DFT results

SrPt4As6 (space group C2/c, #15), substitutional sulfur on the arsenic site (site 1 of 3), 1/24 substitution
functional: optB88-vdW
remark: doubtful: it includes the strain energy of another functional's geometry
substitution energy: 0.08 eV

PtZn3 (space group Pmmn, #59), substitutional cobalt on the platinum site, 1/8 substitution
functional: PET-OMat-S (machine-learned potential)
substitution energy: 1.43 eV

body-centered cubic V, substitutional zinc atom, 1/32 substitution
functional: PET-OMat-S (machine-learned potential)
substitution energy: 0.21 eV

SrCu7O12 (space group Im-3, #204), substitutional carbon on the oxygen site, 1/24 substitution
functional: DFT-LDA
remark: doubtful: it includes the strain energy of another functional's geometry
substitution energy: 3.40 eV

SrScAgTe3 (space group P21/m, #11), substitutional cadmium on the silver site, 1/4 substitution
functional: HSE06 hybrid DFT
substitution energy: 0.74 eV

ordered ScP0.25As0.25Sb0.5 (space group P2/m, #10), substitutional tellurium on the arsenic site, 1/4 substitution
functional: PET-MAD-S 1.6 (machine-learned potential)
substitution energy: 0.32 eV

Ag2HgSnSe2Te2 (space group Fmm2, #42), substitutional cadmium on the mercury site, 1/4 substitution
functional: r2SCAN meta-GGA
substitution energy: -0.83 eV

BaIrP (space group P213, #198), substitutional selenium on the phosphorus site, 1/8 substitution
functional: DFT-LDA
remark: doubtful: it includes the strain energy of another functional's geometry
substitution energy: 0.33 eV